We ran CHGNet 0.3.0 (machine-learned potential) on the (110) CdClO2Sb surface (space group P21/m) (slab thickness = 13.2 Å) and found that its surface energy is 0.20 J/m2.
When the (10-11) Cu7Nb6 surface (space group R-3m) (slab thickness = 8.4 Å) is calculated with PBEsol, the surface energy is 2.42 J/m2.
We ran TASK on Pb substituting for Al in La2ScAlO6 (space group P21/c) (1 in 4) and found that its net spin moment of the cell is 1 μB and its largest spin moment on one atom is 0.313 μB.
We ran r²SCAN on In3Ir2TiZr2 (space group Amm2) and found that its lattice constant a is 3.200 Å, its lattice constant b is 12.97 Å and its lattice constant c is 7.456 Å.
We ran HSE06 on a (10-10) thin film of Pd2Te3 (roughly 11 angstroms thick) (remark: doubtful) and found that its density of states within about 0.2 eV of the Fermi level is 0.218 states/eV per atom.
When a neutral zinc-site vacancy in In2LaMgZn (space group I-4m2) (25-atom host supercell) is calculated with r2SCAN+SOC, the density of states within about 0.4 eV of the Fermi level is 0.416 states/eV per atom.
We ran PET-OMAD-S (machine-learned potential) on CsI4MgRb (space group I4mm) and found that its formation energy is -1.45 eV/atom.
We ran N12-SX on Zr substituting for Ba (4-fold site) in palmierite-type Ba3Nb2O8 (space group R-3m) (1 in 6) (remark: doubtful: the moment doesn't fit the electron count, so bands are partly filled on this k-mesh) and found that its calculated widest gap near the Fermi level is 4.169 eV, its calculated gap between filled and empty levels is 0.000 eV, its net spin moment of the cell is 1 μB and its largest spin moment on one atom is 0.349 μB.